First-principles data

Task: estimate the DFT (PBEsol) result for Al6AuCa (space group No. 123) (remark: without LO-TO splitting).
Answer: ω_max(Γ) 409 cm-1

Q: What does r²SCAN+rVV10 give for RbTcF6 (space group Fm-3m) (+3% biaxial strain in the (110) plane)?
A: The strain energy per atom is 2.480 meV atom⁻¹ and the mean in-plane stress (negative in compression) is 0.475 GPa.